DFT results

Compound; Functional; Remark; Electron barrier [eV]; Hole barrier [eV]
bcc W (110)/As2SO6 (001); r2SCAN+rVV10 with HSE06 band edges; this method failed a lab check: a barrier's change between two metals on one substrate; 3.90; 1.82
P4/mmm NbRu(101) on F-43m YNiSb(110), fit 2; r2SCAN+rVV10 with HSE06 band edges; this method failed a lab check: a barrier's change between two metals on one substrate; 0.0791; 0.322